{"formula": "orthorhombic Y6Ni2Pd", "sg": "Immm", "xc": "r²SCAN", "Bader volume averaged over Y sites [Å^3]": 21.2, "Bader volume averaged over Ni sites [Å^3]": 26.2, "Bader volume averaged over Pd sites [Å^3]": 38.8}
{"formula": "monoclinic KYbSiS4", "sg": "P21", "xc": "r²SCAN", "Bader volume averaged over K sites [Å^3]": 22.2, "Bader volume averaged over Yb sites [Å^3]": 14.8, "Bader volume averaged over Si sites [Å^3]": 5.3, "Bader volume averaged over S sites [Å^3]": 32.5}
{"formula": "NiFe2V3(PO4)6", "sg": "P1", "xc": "r²SCAN+U", "Bader volume averaged over Ni sites [Å^3]": 8.4, "Bader volume averaged over Fe sites [Å^3]": 10.9, "Bader volume averaged over V sites [Å^3]": 6.8, "Bader volume averaged over P sites [Å^3]": 2.8, "Bader volume averaged over O sites [Å^3]": 14.9}
{"formula": "triclinic C20H10F2N2O2", "sg": "P-1", "xc": "r²SCAN+rVV10", "Bader volume averaged over C sites [Å^3]": 10.0, "Bader volume averaged over H sites [Å^3]": 6.0, "Bader volume averaged over O sites [Å^3]": 14.1, "Bader volume averaged over N sites [Å^3]": 22.3, "Bader volume averaged over F sites [Å^3]": 15.2}
{"formula": "cubic Ti6RhZn", "sg": "Pm-3", "xc": "r²SCAN", "Bader volume averaged over Ti sites [Å^3]": 13.3, "Bader volume averaged over Rh sites [Å^3]": 26.3, "Bader volume averaged over Zn sites [Å^3]": 21.4}
{"formula": "monoclinic Ni8Ir2Zn", "sg": "C2/m", "xc": "r²SCAN", "Bader volume averaged over Ni sites [Å^3]": 10.6, "Bader volume averaged over Ir sites [Å^3]": 15.5, "Bader volume averaged over Zn sites [Å^3]": 10.8}
{"formula": "cubic AcCd", "sg": "Pm-3m", "xc": "r²SCAN", "Bader volume averaged over Ac sites [Å^3]": 31.7, "Bader volume averaged over Cd sites [Å^3]": 35.9}
{"formula": "monoclinic Ba3Rh2Sn4", "sg": "C2/m", "xc": "r²SCAN", "Bader volume averaged over Ba sites [Å^3]": 29.1, "Bader volume averaged over Rh sites [Å^3]": 24.6, "Bader volume averaged over Sn sites [Å^3]": 33.6}
{"formula": "orthorhombic LaYRh2Ge4", "sg": "Immm", "xc": "r²SCAN", "Bader volume averaged over La sites [Å^3]": 22.1, "Bader volume averaged over Y sites [Å^3]": 14.7, "Bader volume averaged over Rh sites [Å^3]": 20.2, "Bader volume averaged over Ge sites [Å^3]": 19.8}
{"formula": "monoclinic SrPb2PtO6", "sg": "P21/c", "xc": "r²SCAN", "Bader volume averaged over Sr sites [Å^3]": 17.0, "Bader volume averaged over Pb sites [Å^3]": 19.2, "Bader volume averaged over Pt sites [Å^3]": 12.0, "Bader volume averaged over O sites [Å^3]": 13.0}
{"formula": "monoclinic MnSc2CrO6", "sg": "P21/c", "xc": "r²SCAN+U", "Bader volume averaged over Cr sites [Å^3]": 7.5, "Bader volume averaged over Mn sites [Å^3]": 7.9, "Bader volume averaged over Sc sites [Å^3]": 8.5, "Bader volume averaged over O sites [Å^3]": 11.8}
{"formula": "tetragonal Sn5SbTe4", "sg": "I4/mmm", "xc": "r²SCAN+rVV10", "Bader volume averaged over Sn sites [Å^3]": 25.7, "Bader volume averaged over Sb sites [Å^3]": 34.0, "Bader volume averaged over Te sites [Å^3]": 36.6}
{"formula": "rhombohedral Cu2MnTi3Se8", "sg": "R-3m", "xc": "r²SCAN", "Bader volume averaged over Cu sites [Å^3]": 14.9, "Bader volume averaged over Mn sites [Å^3]": 11.4, "Bader volume averaged over Ti sites [Å^3]": 9.9, "Bader volume averaged over Se sites [Å^3]": 27.7}
{"formula": "monoclinic AsPO5", "sg": "C2/c", "xc": "r²SCAN", "Bader volume averaged over As sites [Å^3]": 5.6, "Bader volume averaged over P sites [Å^3]": 2.7, "Bader volume averaged over O sites [Å^3]": 13.2}
{"formula": "cubic LaAu4Sn12", "sg": "Im-3", "xc": "r²SCAN", "Bader volume averaged over La sites [Å^3]": 26.9, "Bader volume averaged over Au sites [Å^3]": 25.8, "Bader volume averaged over Sn sites [Å^3]": 26.1}
{"formula": "orthorhombic La3Cu9In2", "sg": "Immm", "xc": "r²SCAN", "Bader volume averaged over La sites [Å^3]": 21.6, "Bader volume averaged over Cu sites [Å^3]": 16.8, "Bader volume averaged over In sites [Å^3]": 20.5}